Relaxed structures from a DFT study of Ru on Ti's site at the coherent twin boundary through the cations on (111) in TiN (Fm-3m)

They can include metastable forms and reference structures, such as a clean host or a free molecule. Learned potentials proposed many of the starting structures, and made any amorphous part.

A guest at one site (N126RuTi125), relaxed in r2SCAN:
252
Lattice="8.9782 0 0 -4.4891 7.7754 0 0 0 34.3876" pbc="T T T"
Ru 1.496 0.864 1.142
Ti 5.985 3.456 1.141
Ti 1.496 6.048 1.142
Ti 4.482 0.863 1.158
Ti 7.489 0.863 1.158
Ti 0.004 3.45 1.158
Ti 2.989 3.45 1.158
Ti -1.499 6.054 1.158
Ti 4.492 6.054 1.158
N -0.02 1.74 2.39
N 3.013 1.74 2.39
N 5.985 1.724 2.364
N -1.493 4.322 2.364
N 1.496 4.315 2.368
N 4.485 4.322 2.364
N -2.993 6.888 2.39
N -0.004 6.914 2.368
N 2.996 6.914 2.368
Ti 0.009 0.005 3.584
Ti 2.984 0.005 3.584
Ti 1.496 2.582 3.584
Ti 4.538 2.62 3.614
Ti 7.433 2.62 3.614
Ti 5.985 5.127 3.614
Ti 0.01 5.19 3.579
Ti 2.982 5.19 3.579
Ti 1.496 7.763 3.579
N 1.496 0.864 4.822
N 4.483 0.861 4.819
N 7.488 0.861 4.819
N 0.006 3.452 4.819
N 2.987 3.452 4.819
N 5.985 3.456 4.845
N 1.496 6.048 4.828
N -1.497 6.054 4.819
N 4.49 6.054 4.819
Ti 0.009 1.722 6.044
Ti 2.983 1.722 6.044
Ti 5.985 1.741 6.033
Ti -1.508 4.313 6.033
Ti 4.5 4.313 6.033
Ti -2.993 6.922 6.044
Ti 1.496 4.329 6.052
Ti 0.008 6.907 6.052
Ti 2.985 6.907 6.052
N 5.985 0.003 7.234
N -1.495 2.591 7.235
N 1.496 2.593 7.234
N 4.487 2.591 7.235
N -2.993 5.186 7.235
N -0.003 5.182 7.234
N 2.996 5.182 7.234
N -1.495 7.775 7.234
N 4.488 7.775 7.234
Ti 1.496 0.864 8.53
Ti 4.489 0.865 8.528
Ti 7.482 0.865 8.528
Ti -0.001 3.456 8.528
Ti 2.993 3.456 8.528
Ti 5.985 3.456 8.541
Ti -1.497 6.047 8.528
Ti 1.496 6.048 8.534
Ti 4.49 6.047 8.528
N -1.495 2.591 9.823
N 1.496 2.594 9.823
N 4.488 2.591 9.823
N -2.993 5.185 9.823
N 0.001 5.184 9.823
N 2.992 5.184 9.823
N -1.495 7.774 9.823
N 1.496 7.774 9.823
N 4.488 7.774 9.823
Ti -0.001 1.728 11.008
Ti 2.994 1.728 11.008
Ti 5.985 1.727 11.008
Ti -1.496 4.32 11.008
Ti 1.496 4.319 11.011
Ti 4.488 4.32 11.008
Ti -2.993 6.911 11.008
Ti 0 6.912 11.011
Ti 2.993 6.912 11.011
N 1.496 0.864 12.229
N 4.489 0.864 12.231
N 7.482 0.864 12.231
N 0 3.456 12.231
N 2.993 3.456 12.231
N 5.985 3.456 12.229
N -1.497 6.047 12.231
N 1.496 6.048 12.23
N 4.489 6.047 12.231
Ti 0.001 0 13.469
Ti 2.992 0 13.469
Ti -1.496 2.592 13.47
Ti 1.496 2.591 13.469
Ti 4.489 2.592 13.47
Ti -2.993 5.184 13.47
Ti 0.001 5.184 13.47
Ti 2.992 5.184 13.47
Ti 1.496 7.774 13.47
N 0 1.728 14.682
N 2.993 1.728 14.682
N 5.985 1.728 14.682
N -1.497 4.32 14.682
N 1.496 4.319 14.683
N 4.489 4.32 14.682
N -2.993 6.912 14.682
N 0 6.912 14.683
N 2.993 6.912 14.683
Ti 1.496 0.864 15.897
Ti 4.49 0.864 15.897
Ti 7.481 0.864 15.897
Ti 0 3.456 15.897
Ti 2.993 3.456 15.897
Ti 5.985 3.456 15.898
Ti -1.496 6.047 15.897
Ti 1.496 6.048 15.899
Ti 4.489 6.047 15.897
N 0 0 17.123
N 2.993 0 17.123
N 5.985 0 17.123
N -1.496 2.592 17.123
N 1.496 2.592 17.123
N 4.489 2.592 17.123
N -2.993 5.183 17.123
N 0 5.184 17.123
N 2.993 5.184 17.123
Ti 0 1.728 18.348
Ti 2.993 1.728 18.348
Ti 5.985 1.728 18.348
Ti -1.496 4.32 18.348
Ti 1.496 4.319 18.348
Ti 4.489 4.32 18.348
Ti -2.993 6.911 18.348
Ti 0 6.912 18.348
Ti 2.993 6.912 18.348
N 1.496 0.864 19.564
N 4.489 0.864 19.564
N 7.482 0.864 19.564
N 0 3.456 19.564
N 2.993 3.456 19.564
N 5.985 3.456 19.564
N -1.496 6.047 19.564
N 1.496 6.048 19.564
N 4.489 6.047 19.564
Ti 0 0 20.778
Ti 2.993 0 20.778
Ti 5.985 0 20.778
Ti -1.496 2.592 20.778
Ti 1.496 2.592 20.778
Ti 4.489 2.592 20.778
Ti -2.993 5.184 20.778
Ti 0 5.183 20.778
Ti 2.993 5.183 20.778
N 0 1.728 22.016
N 2.993 1.728 22.016
N 5.985 1.728 22.016
N -1.497 4.319 22.016
N 1.496 4.32 22.016
N 4.489 4.319 22.016
N -2.993 6.912 22.016
N 0 6.911 22.016
N 2.993 6.911 22.016
Ti 1.496 0.864 23.234
Ti 4.489 0.864 23.236
Ti 7.482 0.864 23.236
Ti 0 3.456 23.236
Ti 2.993 3.456 23.236
Ti 5.985 3.456 23.235
Ti -1.497 6.047 23.236
Ti 1.496 6.048 23.233
Ti 4.489 6.047 23.236
N 0 0 24.425
N 2.993 0 24.425
N -1.496 2.592 24.424
N 1.496 2.592 24.425
N 4.489 2.592 24.424
N -2.993 5.184 24.424
N 0.001 5.184 24.424
N 2.992 5.184 24.424
N 1.496 7.774 24.424
Ti 0 1.728 25.718
Ti 2.992 1.728 25.718
Ti 5.985 1.728 25.72
Ti -1.496 4.32 25.72
Ti 1.496 4.32 25.718
Ti 4.489 4.32 25.72
Ti -2.993 6.912 25.718
Ti 0 6.911 25.718
Ti 2.993 6.911 25.718
N 0 0 27.013
N 2.993 0 27.013
N 5.985 0.001 27.012
N -1.497 2.592 27.011
N 1.496 2.592 27.013
N 4.49 2.592 27.011
N -2.993 5.182 27.011
N -0.001 5.183 27.012
N 2.994 5.183 27.012
Ti 1.496 0.864 28.208
Ti 4.487 0.868 28.2
Ti 7.484 0.868 28.2
Ti -0.003 3.451 28.2
Ti 2.995 3.451 28.2
Ti 5.985 3.456 28.207
Ti -1.502 6.048 28.2
Ti 1.496 6.048 28.183
Ti 4.494 6.048 28.2
N -0.002 1.729 29.42
N 2.995 1.729 29.42
N 5.985 1.724 29.42
N -1.493 4.321 29.42
N 1.496 4.322 29.418
N 4.486 4.321 29.42
N -2.993 6.909 29.42
N 0.002 6.911 29.418
N 2.991 6.911 29.418
Ti 0.01 0.006 30.659
Ti 2.983 0.006 30.659
Ti 5.985 0.007 30.662
Ti 1.496 2.58 30.659
Ti 4.491 2.593 30.656
Ti 7.48 2.593 30.656
Ti -0.006 5.18 30.662
Ti 2.999 5.18 30.662
Ti 5.985 5.182 30.656
N 1.496 0.864 31.881
N 4.486 0.864 31.876
N 7.485 0.864 31.876
N 0.002 3.453 31.876
N 2.991 3.453 31.876
N 5.985 3.456 31.873
N 1.496 6.048 31.856
N -1.498 6.051 31.876
N 4.491 6.051 31.876
Ti -0.003 1.73 33.086
Ti 2.996 1.73 33.086
Ti 5.985 1.73 33.097
Ti -1.498 4.319 33.097
Ti 4.491 4.319 33.097
Ti 1.496 4.357 33.06
Ti -2.993 6.908 33.086
Ti 0.032 6.893 33.06
Ti 2.96 6.893 33.06
N 5.985 0.004 34.318
N -1.491 2.589 34.318
N 1.496 2.617 34.295
N 4.484 2.589 34.318
N -2.993 5.19 34.318
N -0.003 5.182 34.318
N 2.996 5.182 34.318
N -1.474 7.763 34.295
N 4.467 7.763 34.295
